Simulation summary

low-cristobalite SiO2(101) (single-silanol coverage: 4.9 nm⁻²), band of the torsion of OH bonded to Si (mixed with the bend of OH bonded to Al; one mode per cell) at the reacting site before the step Al-O-H* + Hf(NMe2)4 → Al-O-Hf(NMe2)3* + HNMe2 (earlier: AlMe3 monomer binds at O-H and loses Me as CH4, then H2O replaces the grafted group's Me with OH, releasing CH4 (twice)), 1.6 nm² supercell by r²SCAN+rVV10 (remark: not checked against measurements) → infrared intensity (per cell, field normal to the surface) 5.9 km/mol